Computed values

We ran DFT (PBEsol) on InHF₂ in #194 (remark: doubtful: two programs disagree under PBEsol) and found that its Voigt-Reuss-Hill Poisson ratio ν_VRH is 0.450, its isotropic aggregate VS is 0.863 km/s and its Debye temperature derived from elastic moduli is 110.5 K.
We ran GFN1-xTB (tight binding) on B₇N₃P₃As in #44 (at p = 12 GPa) and found that its cell volume per atom is 9.0 A^3/atom.
When Al₂PbZrO₆ in #146 (R3 ordering, 100% unlike pairs) is calculated with r2SCAN meta-GGA, the a is 5.270 Å, the c-axis lattice parameter is 13.44 Å, the volumetric mass density is 6.909 g/cm^3 and the mean distance to the closest neighbouring atom is 1.975 Å.
When CaBeAsH in P3m1 is calculated with r2SCAN meta-GGA, the directionally averaged hole effective mass (harmonic mean) is 0.536 m_e, the GH is 55.39 GPa, the modulus of elasticity (Hill average) is 130.7 GPa, the single-crystal elastic constant C11 is 169.4 GPa and the single-crystal elastic constant C12 is 39.31 GPa.
When Zn₂MoO₅ in #5 is calculated with HSE06 hybrid DFT, the formation energy is -1.65 eV atom⁻¹.
When Ta₆Sn₂As in #189 is calculated with r2SCAN meta-GGA, the density of states within about 0.2 eV of the Fermi energy is 0.775 states/eV per atom.
When ZnTiN₂ in #122 is calculated with MS1, the electron effective mass m* is 0.73 m_e.
When Cu₇Ag in #187 ((10-10)-plane biaxial strain: +1.5%) is calculated with GFN1-xTB (tight binding), the total energy per atom referenced to zero strain is 1.687 meV/atom and the average in-plane normal stress (+ tensile, − compressive) is 1.308 GPa.